Formula & Case & Method & Remark & Gibbs energy rise at 25 °C (between the two points that set ωB97M-V's barrier) [kJ/mol] \\
\hline
aqueous B(OH)$_2$-NHSiH$_3$ + H$_3$PO$_4$ reaction (B–N cleavage, SiBN cluster model) & 3 further explicit waters, etchant at 1 mol/L, associative path & B3LYP-D4/C-PCM & this method missed its lab check & 48.7 \\
Si-N cleavage reaction in the SiN_x wet etch by aqueous H$_3$PO$_4$ (model cluster Si(OH)$_3$-NHSiH$_3$) & 3 further explicit waters, etchant at 1 mol/L, associative path & B3LYP-D4/C-PCM & this method missed its lab check; ωB97M-V's Si-N barriers are far below those from measured etch rates & 34.0 \\
aqueous cleavage of the Ge-O bond of Ge(GeH3)3-OH (a cluster model of germanium) by HF2⁻ & 3 further explicit waters, etchant at 1 mol/L, associative path & B3LYP-D4/C-PCM & this method missed its lab check & 56.3 \\
the aqueous cleavage of the Si-N bond of SiF3-NHSiH3 (a cluster model of silicon nitride) by HF with H3O⁺ & 3 further explicit waters, etchant at 1 mol/L, its parts already together, associative path & B3LYP-D4/C-PCM & this method missed its lab check; rough, as its top isn't a saddle; ωB97M-V's Si-N barriers are far below those from measured etch rates & 58.6 \\
aqueous-phase hydrolysis of the W-O linkage by water in the WO$_2$(OH)-OWO$_2$OH cluster representing WO$_3$ & 3 further explicit waters, in pure water, hydrolysis & B3LYP-D4/C-PCM & this method missed its lab check; the metal has fewer neighbors than in many solids, so may react far more easily than its film; the metal may hold too few waters; ωB97M-V's barriers on metals are below measured ones; forms with a further bridge, which can be much lower, were left out & 40.2 \\
acid hydrolysis of the Si–C bond in Si(OH)$_3$-CH(SiH$_3$)$_2$ (a cluster model of SiC or SiCO) by H$_3$O⁺ in aqueous solution & 3 further explicit waters, etchant at 1 mol/L, dissociative path & B3LYP-D4/C-PCM & this method missed its lab check; probably too high, as the hydronium must stay beside the bond & 175.9 \\
reaction SiF$_3$-SiH$_3$ + F⁻ (Si-Si cleavage, aqueous, Si cluster model) & 3 further explicit waters, etchant at 1 mol/L, associative path & B3LYP-D4/C-PCM & this method missed its lab check & 94.7 \\
the aqueous cleavage of the Si-C bond of SiF3-CH3 (a cluster model of a low-k organosilicate) by HF & 6 further explicit waters, etchant at 1 mol/L, associative path & B3LYP-D4/C-PCM & this method missed its lab check & 164.8 \\
aqueous cleavage of the Ge-Ge bond of GeH2(GeH3)-GeH3 (a cluster model of germanium) by HF with HCl & 3 further explicit waters, etchant at 1 mol/L, its parts already together, direct path with no adduct & B3LYP-D4/C-PCM & this method missed its lab check; ωB97M-V's barriers for Ge and SiGe are far above those from measured etch rates & 165.5 \\
acid hydrolysis of the P–F bond in [PH(O)$_2$–F]⁻ by H$_3$O⁺ in aqueous solution & 3 further explicit waters, etchant at 1 mol/L, associative path & B3LYP-D4/C-PCM & this method missed its lab check; probably too high, as the hydronium must stay beside the bond & 100.7 \\
the aqueous cleavage of the Si-Si bond of Si(SiH3)F2-SiH3 (a cluster model of silicon) by water (helped by H3PO4) & 3 further explicit waters, etchant at 1 mol/L, associative path & B3LYP-D4/C-PCM & this method missed its lab check & 102.4 \\
aqueous cleavage of the Ti-N bond of Ti(OH)3-NHTi(OH)3 (a cluster model of the oxidised surface of a nitride of Ti) by water (helped by NH3) & 3 further explicit waters, etchant at 1 mol/L, hydrolysis & B3LYP-D4/C-PCM & this method missed its lab check; the metal has fewer neighbors than in many solids, so may react far more easily than its film; the metal may hold too few waters; ωB97M-V's barriers on metals are below measured ones; forms with a further bridge, which can be much lower, were left out & 33.7 \\